Computed values

Cu$_{3}$BSe$_{4}$ (space group I$\bar{4}$2m, No. 121)
functional: r2SCAN
volume-specific absorption cross-section σ$_{abs}$/V of a small sphere in H₂O (400–700 nm): 18 μm²/μm³
volume-specific absorption cross-section σ$_{abs}$/V of a small sphere in H₂O (700–1350 nm): 22 μm²/μm³

ordered Ta$_{3}$Ga$_{0.5}$Al$_{0.5}$ (space group R$\bar{3}$, No. 148)
functional: r2SCAN
volume-specific absorption cross-section σ$_{abs}$/V of a small sphere in H₂O (400–700 nm): 13 μm²/μm³
volume-specific absorption cross-section σ$_{abs}$/V of a small sphere in H₂O (700–1350 nm): 5.1 μm²/μm³

V$_{4}$W (space group R$\bar{3}$m, No. 166)
functional: r2SCAN
volume-specific absorption cross-section σ$_{abs}$/V of a small sphere in H₂O (400–700 nm): 11 μm²/μm³
volume-specific absorption cross-section σ$_{abs}$/V of a small sphere in H₂O (700–1350 nm): 5.3 μm²/μm³

Y$_{6}$SbS$_{5}$ (space group C2/m, No. 12)
functional: r2SCAN
volume-specific absorption cross-section σ$_{abs}$/V of a small sphere in H₂O (400–700 nm): 36 μm²/μm³
volume-specific absorption cross-section σ$_{abs}$/V of a small sphere in H₂O (700–1350 nm): 8.2 μm²/μm³

Ni$_{2}$RhGa$_{3}$ (space group P4/mmm, No. 123)
functional: r2SCAN
volume-specific absorption cross-section σ$_{abs}$/V of a small sphere in H₂O (400–700 nm): 20 μm²/μm³
volume-specific absorption cross-section σ$_{abs}$/V of a small sphere in H₂O (700–1350 nm): 7.4 μm²/μm³

Y$_{5}$Cu$_{4}$Ag (space group P4/mmm, No. 123)
functional: r2SCAN
volume-specific absorption cross-section σ$_{abs}$/V of a small sphere in H₂O (400–700 nm): 31 μm²/μm³
volume-specific absorption cross-section σ$_{abs}$/V of a small sphere in H₂O (700–1350 nm): 6.4 μm²/μm³

La$_{2}$RhAgBi$_{4}$ (space group P$\bar{4}$m2, No. 115)
functional: r2SCAN+rVV10
volume-specific absorption cross-section σ$_{abs}$/V of a small sphere in H₂O (400–700 nm): 19 μm²/μm³
volume-specific absorption cross-section σ$_{abs}$/V of a small sphere in H₂O (700–1350 nm): 7.0 μm²/μm³

RuRh5Ga6 (space group Immm)
functional: r2SCAN
volume-specific absorption cross-section σ$_{abs}$/V of a small sphere in H₂O (400–700 nm): 14 μm²/μm³
volume-specific absorption cross-section σ$_{abs}$/V of a small sphere in H₂O (700–1350 nm): 6.4 μm²/μm³

Sr$_{2}$Au$_{6}$ZnSi (space group R$\bar{3}$m, No. 166)
functional: r2SCAN
volume-specific absorption cross-section σ$_{abs}$/V of a small sphere in H₂O (400–700 nm): 25 μm²/μm³
volume-specific absorption cross-section σ$_{abs}$/V of a small sphere in H₂O (700–1350 nm): 5.8 μm²/μm³

MgPdAgAl (space group F$\bar{4}$3m, No. 216)
functional: r2SCAN
volume-specific absorption cross-section σ$_{abs}$/V of a small sphere in H₂O (400–700 nm): 30 μm²/μm³
volume-specific absorption cross-section σ$_{abs}$/V of a small sphere in H₂O (700–1350 nm): 0.98 μm²/μm³

Eu3Rh2B2N3 (space group I4/mmm)
functional: r2SCAN
volume-specific absorption cross-section σ$_{abs}$/V of a small sphere in H₂O (400–700 nm): 26 μm²/μm³
volume-specific absorption cross-section σ$_{abs}$/V of a small sphere in H₂O (700–1350 nm): 8.1 μm²/μm³

Ir$_{4}$Zn$_{5}$ (space group I4/mmm, No. 139)
functional: r2SCAN
volume-specific absorption cross-section σ$_{abs}$/V of a small sphere in H₂O (400–700 nm): 13 μm²/μm³
volume-specific absorption cross-section σ$_{abs}$/V of a small sphere in H₂O (700–1350 nm): 5.8 μm²/μm³